Computed values

r²SCAN predicts that TaHfWMo [F-43m, No. 216] has a room-temperature resistivity of 12.4 μΩ cm.
PBEsol predicts that TiV3In2C2 [P3m1, No. 156] has a room-temperature resistivity of 36.6 μΩ cm.
r²SCAN gives Mg3NbIr4 [P4/mmm, No. 123] a room-temperature resistivity of 5.0 μΩ cm.
r²SCAN predicts that SrAl [I4/mmm, No. 139] has a room-temperature resistivity of 104.8 μΩ cm.
PBEsol predicts that TiRuIrPt [Pmmm] has a room-temperature resistivity of 15.5 μΩ cm.
PBEsol predicts that LuRu [Pm-3m] has a room-temperature resistivity of 9.1 μΩ cm.
r²SCAN gives Sc4HfCu [P4/mmm, No. 123] a room-temperature resistivity of 102.7 μΩ cm.
r²SCAN predicts that AuCuZn4 [C2/m, No. 12] has a room-temperature resistivity of 6.1 μΩ cm.
r²SCAN gives NiCo2Sn2 [P3m1, No. 156] a room-temperature resistivity of 19.5 μΩ cm.
PBEsol gives NbVB2 [Pmc2_1, No. 26] a room-temperature resistivity of 13.6 μΩ cm.
PBEsol gives SrAgZnSi2 [I-4m2, No. 119] a room-temperature resistivity of 13.8 μΩ cm.
PBEsol predicts that YCu3P [I4mm, No. 107] (cell parameters taken from YRh3P) has a room-temperature resistivity of 17.5 μΩ cm.
r²SCAN gives Nb3In [Cmmm, No. 65] a room-temperature resistivity of 27.7 μΩ cm.
r²SCAN predicts that CdZr2N [R-3m] has a room-temperature resistivity of 28.3 μΩ cm.
r²SCAN predicts that RhIr4Al5 [P4/mmm, No. 123] has a room-temperature resistivity of 4.2 μΩ cm.
r²SCAN gives BaNiCuSi [P-6m2, No. 187] a room-temperature resistivity of 20.5 μΩ cm.
PBEsol gives ScRuZn2 [I4/mmm, No. 139] (cell parameters taken from YRuZn2) a room-temperature resistivity of 20.1 μΩ cm.
When Ti3C2Si (P63/mmc) is measured, the resistivity is 22 μΩ cm. PBEsol gives alpha-Ti3C2Si a room-temperature resistivity of 15.5 μΩ cm.
PBEsol predicts that Nb2W2CN3 [Pmm2, No. 25] has a room-temperature resistivity of 54.7 μΩ cm.
r²SCAN predicts that HfVTi2N4 [Pmm2, No. 25] has a room-temperature resistivity of 54.8 μΩ cm.
r²SCAN predicts that Au2In3Ag [R3m] has a room-temperature resistivity of 8.7 μΩ cm.
PBEsol gives SrCaRhGa [R3m, No. 160] a room-temperature resistivity of 28.9 μΩ cm.
PBEsol predicts that Ta2ZrN3 [P6_3/mmc, No. 194] (cell parameters taken from Ta2NbN3) has a room-temperature resistivity of 16.7 μΩ cm.
r²SCAN predicts that ZrHf2C2 [Immm, No. 71] has a room-temperature resistivity of 24.3 μΩ cm.
PBEsol gives V3Li [Cmmm] a room-temperature resistivity of 42.8 μΩ cm.
PBEsol gives TaW2N3 [R32, No. 155] a room-temperature resistivity of 22.8 μΩ cm.
Experimentally, NbB2 (P6/mmm) has a resistivity of 32 μΩ cm (hexagonal). PBEsol predicts that AlB2-type NbB2 [P6/mmm, No. 191] has a room-temperature resistivity of 8.5 μΩ cm.
r²SCAN gives AgCu2Al [Ama2, No. 40] a room-temperature resistivity of 5.8 μΩ cm.
r²SCAN gives TaIr7 [Fm-3m] a room-temperature resistivity of 11.1 μΩ cm.
PBEsol predicts that TaNiAl2 [P4/mmm, No. 123] has a room-temperature resistivity of 16.3 μΩ cm.
PBEsol gives TaTi2AlB8 [P6/mmm, No. 191] a room-temperature resistivity of 14.4 μΩ cm.
r²SCAN gives Sr4SbAs [P4/mmm] a room-temperature resistivity of 32.4 μΩ cm.